Simulation summary

crystal & system & functional & ionization energy [eV] \\
\hline
ScAlCl6 & sheet & HSE06 & 8.99 \\